DFT results

* La5MnPb3 in No. 57: DFT-r2SCAN average partial charge on lanthanum by Bader partitioning 1.15 e, average partial charge on manganese by Bader partitioning -0.59 e, average partial charge on lead by Bader partitioning -1.71 e
* Sr4Fe4O11 in No. 65: r2SCAN+U average partial charge on strontium by Bader partitioning 1.62 e, average partial charge on iron by Bader partitioning 1.88 e, average partial charge on oxygen by Bader partitioning -1.27 e
* Na2Cr3NbSe8 in No. 10: DFT-r2SCAN average partial charge on sodium by Bader partitioning 0.86 e, average partial charge on chromium by Bader partitioning 1.26 e, average partial charge on niobium by Bader partitioning 1.89 e, average partial charge on selenium by Bader partitioning -0.92 e
* KMg2Cl5 in No. 63: DFT-r2SCAN average partial charge on potassium by Bader partitioning 0.87 e, average partial charge on magnesium by Bader partitioning 1.75 e, average partial charge on chlorine by Bader partitioning -0.87 e
* Co4RhS8 in C2/m: DFT-r2SCAN average partial charge on cobalt by Bader partitioning 0.79 e, average partial charge on rhodium by Bader partitioning 0.58 e, average partial charge on sulfur by Bader partitioning -0.47 e
* Mg4Sb2O9 in P-1: DFT-r2SCAN average partial charge on magnesium by Bader partitioning 1.76 e, average partial charge on antimony by Bader partitioning 3.02 e, average partial charge on oxygen by Bader partitioning -1.45 e
* La2Zn7Ge in No. 115: DFT-r2SCAN average partial charge on lanthanum by Bader partitioning 1.50 e, average partial charge on zinc by Bader partitioning -0.33 e, average partial charge on germanium by Bader partitioning -0.69 e
* Ti3VRh2 in Cmmm: DFT-r2SCAN average partial charge on titanium by Bader partitioning 1.19 e, average partial charge on vanadium by Bader partitioning -0.20 e, average partial charge on rhodium by Bader partitioning -1.69 e
* NaAu(IO3)4 in No. 1: DFT-r2SCAN average partial charge on sodium by Bader partitioning 0.92 e, average partial charge on gold by Bader partitioning 1.29 e, average partial charge on iodine by Bader partitioning 2.68 e, average partial charge on oxygen by Bader partitioning -1.08 e
* TiAg3 in No. 129: DFT-r2SCAN average partial charge on silver by Bader partitioning -0.16 e
* ScZr2InB in No. 123: DFT-r2SCAN average partial charge on scandium by Bader partitioning 1.50 e, average partial charge on zirconium by Bader partitioning 1.34 e, average partial charge on indium by Bader partitioning -1.79 e, average partial charge on boron by Bader partitioning -2.40 e
* C12H8Cl3NO2S in No. 2: r2SCAN+rVV10 average partial charge on carbon by Bader partitioning 0.05 e, average partial charge on hydrogen by Bader partitioning 0.15 e, average partial charge on oxygen by Bader partitioning -1.39 e, average partial charge on nitrogen by Bader partitioning -1.46 e, average partial charge on sulfur by Bader partitioning 3.19 e, average partial charge on chlorine by Bader partitioning -0.24 e